## gaseous CoH(CO)4, name: tetracarbonylhydridocobalt
r2SCAN-D4//ωB97X-D3(BJ) results
remark: not checked against measurements
anion vertical detachment energy (the anion is rearranged): 2.54 eV

## cleavage of chlorine from surface-bound SiCl3OH, with SiCl2OH and Cl both staying adsorbed, on Mo3Si(110) terminated by silicon
harmonic transition-state theory on RPBE//rev-vdW-DF2 results
remark: DFT didn't follow the whole path; the reactant is unbound in this method, so this means little
log10 of the forward rate constant in s⁻¹ (200 °C): 7.2
log10 of the forward rate constant in s⁻¹ (300 °C): 8.0
log10 of the forward rate constant in s⁻¹ (400 °C): 8.6

## an isolated pair of neutral Be and Co atoms, lowest electronic state found, head-on collision, by centre-of-mass energy
scalar-relativistic MP2 results
remark: not checked against measurements; less sure, as one determinant describes the pair poorly
distance of closest approach (at 3 eV): 1.389 Å

## silicon, Zn_{Si}, charge 0, spin 1, about C3v symmetry, nucleus: Si with 4 Si at 2.36 to 2.37 Å, 5.94 Å from the atom with the most spin, mean of 6 alike
PBEsol on HSE06 geometries results
remark: the ground state is unsure; sensitive to the k-mesh; the isotropic part lacks core polarization
isotropic ²⁹Si hyperfine coupling a: -4.88 MHz
axial ²⁹Si hyperfine coupling b (A∥ = a + 2b): -1.93 MHz

## baddeleyite-type hafnium oxide, Si_{Hf}–Li_{i} pair, charge -1, C1 symmetry, local vibrational mode: the only one, mainly a stretch of O-Si
DFT (r2SCAN) results
remark: may lie within the host's longitudinal optical band
share of the mode's kinetic energy (on an O 1.70 Å from the defect's Si): 0.59
share of the mode's kinetic energy (on the defect's Si): 0.16
share of the mode's kinetic energy (on an O 1.71 Å from the defect's Si): 0.07
share of the mode's kinetic energy (on an O 1.77 Å from the defect's Si): 0.03
share of the mode's kinetic energy (on the defect's Li): 0.02

## molecule of N2 occupying an interstice in an amorphous oxide of Ga and Zn in the atomic ratio 2:1, site: beside a void, species at charge 0: N2 molecule, metal bonds: none for one N and Zn at 2.34 Å for the other, Fermi level: CBM, reference: N2 gas
hybrid DFT (HSE06) results
remark: a learned potential made the glass; not checked against measurements; without dispersion; one site in one model
formation energy (charge 0): 0.89 eV

## gas-phase dissociative ionization e⁻ + nPr → C2H4⁺ + CH3 + 2 e⁻, parent molecule: propyl radical
B2GP-PLYP-D3(BJ)//ωB97X-D3(BJ) results
remark: not checked against measurements
thermochemical threshold energy at 0 K: 11.25 eV

## gaseous InMeI, name: iodo(methyl)indium
ωB97M-V//ωB97X-D3(BJ) results
In 5s share of the extra electron's orbital in the relaxed anion: 32 %
In 5p share of the extra electron's orbital in the relaxed anion: 25 %
C 2p share of the extra electron's orbital in the relaxed anion: 22 %
I 5p share of the extra electron's orbital in the relaxed anion: 11 %
share of the extra electron's orbital in the relaxed anion that lies outside the free atoms' occupied shells: 5 %
root-mean-square radius of the extra electron's orbital in the relaxed anion: 2.3 Å

## on-surface decomposition Al(CH3CH(CH2)CH3)* → Al* + CH3CH(CH2)CH3* over Al/Sc-terminated Al3Sc(111)
harmonic transition-state theory on rev-vdW-DF2 results
remark: this method missed its lab check on barriers
log10 of the forward rate constant in s⁻¹ (200 °C): 0.8
log10 of the forward rate constant in s⁻¹ (300 °C): 3.0
log10 of the forward rate constant in s⁻¹ (400 °C): 4.5
log10 of the backward rate constant in s⁻¹ (300 °C, per site at unit coverages): 5.6

## H2O + Cl → HCl + OH reaction with all species adsorbed on Ir(111)
harmonic transition-state theory on RPBE//rev-vdW-DF2 results
log10 of the forward rate constant in s⁻¹ (200 °C, per site at unit coverages): -0.3
log10 of the forward rate constant in s⁻¹ (300 °C, per site at unit coverages): 2.0
log10 of the forward rate constant in s⁻¹ (400 °C, per site at unit coverages): 3.7
log10 of the backward rate constant in s⁻¹ (300 °C, per site at unit coverages): 12.4

## CuAu-type In0.5Ga0.5As, migration of the O interstitial, an ordered alloy, path: the lowest for long-range travel within one plane, charge 0
DFT (r2SCAN) results
remark: not checked against measurements
migration barrier: 1.50 eV

## reaction Rh(acac)(CO)2(g) + 3 N2H4(g) → Rh(s) + 4 CO(g) + 7/2 H2(g) + 3 N2(g) + 3 CH4(g), acac: acetylacetonate
optB88-vdW//rev-vdW-DF2 results
remark: this method missed its lab check, putting depositions too far uphill
electronic reaction energy: 0.17 eV
reaction free energy with each gas at 1 bar (200 °C): -7.45 eV
reaction free energy with each gas at 1 bar (300 °C): -8.74 eV
reaction free energy with each gas at 1 bar (400 °C): -10.03 eV

## the reactant complex of the gas-phase reaction Ru(dmpd)2 + Si(OH)4 → Ru(OSi(OH)3)(dmpd) + Hdmpd, singlet; second reactant: a molecular model of a silanol, in a model with no Si-H; surface modeled: silica; Hdmpd: 2,4-dimethyl-1,3-pentadiene, dmpd: 2,4-dimethylpentadienyl
ωB97X-D3(BJ) results
H-C distance (bond that the reaction forms): 2.32 Å
H-C Mayer bond order (bond that the reaction forms): 0.04

## amorphous In2O3 (a-In2O3), O atom (bonded to 4 In; 3.76 Å from the defect) at interstitial H (charge -1; as a hydroxyl; nearest metals In at 2.2 Å, In at 2.4 Å, In at 2.5 Å, In at 3.0 Å and In at 3.4 Å)
LAK on r2SCAN geometries results
remark: such values missed their lab check; a learned potential made the glass; it may ionize in a larger cell; metals trap two of the electrons, and in HSE06 such forms are almost never as stable as charge +1; the sign means little, as η is near 1
quadrupole coupling C_Q of ¹⁷O: 2.16 MHz

## isolated Ar⁰–Xe⁰ atom pair, lowest electronic state found, classical scattering, repulsive part of the potential, vs. center-of-mass energy
scalar-relativistic CCSD(T) results
remark: the same calculation in r2SCAN missed its lab check on noble gases' repulsion below 80 eV
momentum-transfer cross section (at 100 eV): 5.27 Å²
momentum-transfer cross section (at 300 eV): 3.01 Å²
momentum-transfer cross section (at 1000 eV): 1.45 Å²
momentum-transfer cross section (at 3000 eV): 0.701 Å²

## isolated Kr⁰–Cs⁰ atom pair, lowest-lying state found, unrestricted orbitals
scalar-relativistic r2SCAN results
expectation value of S² (0.3 Å apart): 0.76
expectation value of S² (0.35 Å apart): 0.75
expectation value of S² (0.4 Å apart): 0.76
expectation value of S² (0.45 Å apart): 0.75
expectation value of S² (0.5 Å apart): 0.75
expectation value of S² (0.6 Å apart): 8.78